First-principles data

## Mg2Y2Rh4Sn3Si in Cm
DFT (r2SCAN) results
formation enthalpy: -0.77 eV atom⁻¹

## CaNiPd3Ga6 in P-6m2
DFT (r2SCAN) results
formation enthalpy: -0.57 eV atom⁻¹

## NbW3S8 in #6
rVV10 results
formation enthalpy: -0.97 eV atom⁻¹

## CaTi2O5 in #2
MACE-MPA-0+D3(BJ) (machine-learned potential) results
formation enthalpy: -3.29 eV atom⁻¹

## BeCd3Se4 in #215
DFT (LDA) results
formation enthalpy: -0.58 eV atom⁻¹

## Ba2CN2Br2 in #12
DFT (LDA) results
remark: doubtful: it includes the strain energy of another functional's geometry
formation enthalpy: -1.66 eV atom⁻¹

## TiVMo2Pd2 in Imma
vdW-DF2 results
remark: doubtful: it includes the strain energy of another functional's geometry
formation enthalpy: -0.21 eV atom⁻¹

## Sc2GeTe4 in #2
DFT (LDA) results
remark: doubtful: it includes the strain energy of another functional's geometry
formation enthalpy: -0.85 eV atom⁻¹

## CaCu4SbAs in #65
DFT-PBEsol results
formation enthalpy: -0.30 eV atom⁻¹

## Ba2Ta2O7 in C2/m
DFT-PBEsol results
formation enthalpy: -2.96 eV atom⁻¹

## MoCo3Ni4 in #139
DFT-PBEsol results
formation enthalpy: 0.00 eV atom⁻¹

## Ba6Se5 in #12
PET-OMAD-S (machine-learned potential) results
formation enthalpy: -1.81 eV atom⁻¹

## wolframite-type gallium orthoniobate
DFT-PBEsol results
formation enthalpy: -2.44 eV atom⁻¹

## RaMg2S3 in #71
hybrid DFT (HSE06) results
formation enthalpy: -1.77 eV atom⁻¹

## Ti2Sn2SSe7 in #8
rVV10 results
formation enthalpy: -0.68 eV atom⁻¹

## SrB2C2 in #140
DFT-PBEsol results
formation enthalpy: -0.30 eV atom⁻¹

## Ni12Zn3Ge in #229
MACE-MPA-0 (machine-learned potential) results
formation enthalpy: -0.16 eV atom⁻¹

## TaV3Pt12 in #42
DFT-PBEsol results
formation enthalpy: -0.53 eV atom⁻¹

## Hf2TaTe6 in #12
SevenNet-0 (machine-learned potential) results
remark: doubtful: it includes the strain energy of another functional's geometry
formation enthalpy: -0.67 eV atom⁻¹

## radium difluoride in #225
DFT (r2SCAN) results
formation enthalpy: -4.07 eV atom⁻¹

## Nb8Sn in I4/mmm
r2SCAN+SOC results
formation enthalpy: -0.05 eV atom⁻¹

## CuAg2TaSSe3 in Cm
DFT (r2SCAN) results
formation enthalpy: -0.57 eV atom⁻¹

## BaCuPd2O4 in #40
DFT (r2SCAN) results
formation enthalpy: -1.18 eV atom⁻¹

## Pt2CoNiAl6 in #6
hybrid DFT (HSE06) results
remark: doubtful: it includes the strain energy of another functional's geometry
formation enthalpy: -0.81 eV atom⁻¹